First-principles data

| crystal | space group | method | result |
|---|---|---|---|
| trirutile Ta2VO6 | - | r2SCAN+U | Gibbs free energy of OH adsorption -0.17 eV; O₂ evolution overvoltage 1.46 V; free energy change from *OH to *O 0.40 eV; absolute deviation of ΔG_O − ΔG_OH from 1.6 eV 1.20 eV |
| La12Nb3IO28 | Pm | r²SCAN | calculated density 6.19 g cm⁻³; formation energy with respect to competing phases 32 meV atom⁻¹; cohesion energy 6.69 eV atom⁻¹ |